Computed values

Crystal  Case  Theory  Remark  ΔE_elec of reaction [eV]  Δ_rG at 200 °C, p_i = 1 bar for every gas [eV]  Δ_rG at 300 °C, p_i = 1 bar for every gas [eV]  Δ_rG at 400 °C, p_i = 1 bar for every gas [eV]
reaction MoH2Cp2(g) + 10 O2(g) → Mo(s) + 10 CO2(g) + 6 H2(g)  -  RPBE//rev-vdW-DF2  this method missed its lab check, putting depositions too far uphill  -40.15  -43.39  -43.94  -44.52
reaction Ru(cod)(CO)3(g) + 19 H2O(g) → Ru(s) + 11 CO2(g) + 25 H2(g)  cod: 1,5-cyclooctadiene  RPBE//rev-vdW-DF2  this method missed its lab check, putting depositions too far uphill  6.76  -5.96  -7.68  -9.47
reaction 1/2 [RhCl(PF3)2]2(g) + 1/3 NH3(g) → Rh(s) + 2 PF3(g) + 1/6 N2(g) + HCl(g)  -  rev-vdW-DF2  this method missed its lab check, putting depositions too far uphill  1.33  -0.63  -0.99  -1.34